First-principles data

| crystal | space group | system | method | remark | result |
|---|---|---|---|---|---|
| monoclinic GaAl7N8 | No. 8 | In substituting for Ga, an ordered alloy | DD-RSH-CAM | - | distance from the In atom to its nearest neighbour, N (charge 0) 2.08 Å; displacement of the In atom from the lattice site (charge 0) 0.01 Å |
| c-BN | - | In substituting for B | DD-RSH-CAM | this charge state isn't settled | distance from the In atom to its nearest neighbour, N (charge +2) 1.91 Å; displacement of the In atom from the lattice site (charge +2) 0.00 Å; distance from the In atom to its nearest neighbour, N (charge 0) 1.90 Å; displacement of the In atom from the lattice site (charge 0) 0.01 Å |
| wurtzite AlN | - | In substituting for Al | r²SCAN | - | distance from the In atom to its nearest neighbour, N (charge 0) 2.08 Å; displacement of the In atom from the lattice site (charge 0) 0.01 Å |